Simulation summary

Q: What does r2SCAN+rVV10 give for a neutral O interstitial in CsMnVCl6 in P312 (27-atom cell, from the pure elements) (remark: doubtful: the cell isn't fully relaxed)?
A: The E$_{form}$ is 2.05 eV.

Task: estimate the PET-OMat-S+D3(BJ) (machine-learned potential) result for a neutral missing Se atom (site 1 of 5) in In$_{3}$Ga$_{5}$Se$_{5}$S$_{3}$ in P3m1, no. 156 (64-atom supercell, referenced to the pure elements).
Answer: E$_{form}$ 2.84 eV

Q: What does SCAN+rVV10 give for a neutral missing S atom (site 1 of 2) in La$_{5}$AgS$_{8}$ in I$\bar{4}$, no. 82 (28-atom supercell, referenced to the pure elements) (remark: doubtful: it includes the strain energy of another functional's geometry)?
A: The E$_{form}$ is 3.21 eV.

Q: What does r2SCAN+D3(BJ) give for a neutral Sc-on-Ru antisite in Sc$_{5}$RuPd$_{4}$ in P4/mmm, no. 123 (40-atom supercell, referenced to the pure elements) (remark: doubtful: it includes the strain energy of another functional's geometry)?
A: The E$_{form}$ is 2.38 eV.

Q: What does r²SCAN give for a neutral Ga-on-Zr antisite (site 3 of 4) in Zr$_{8}$Ga$_{4}$CN$_{3}$ in P$\bar{3}$m1, no. 164 (48-atom supercell, referenced to the pure elements)?
A: The E$_{form}$ is 3.00 eV.

Q: What does rVV10 give for a neutral F interstitial in VB2F8 in C2/m (33-atom cell, from the pure elements)?
A: The E$_{form}$ is -2.78 eV.

Q: What does vdW-DF2 give for a neutral missing Te atom (next to 1 Hf and 2 Zr) in Hf$_{3}$ZrS$_{5}$Te$_{3}$ in Pm, no. 6 (24-atom supercell, referenced to the pure elements) (remark: doubtful: it includes the strain energy of another functional's geometry)?
A: The E$_{form}$ is 2.05 eV.

Task: estimate the OFR2 result for neutral B at an interstitial site in LaPtAs in P6$_{3}$/mmc, no. 194 (24-atom supercell, referenced to the pure elements) (remark: doubtful: it includes the strain energy of another functional's geometry).
Answer: E$_{form}$ 1.82 eV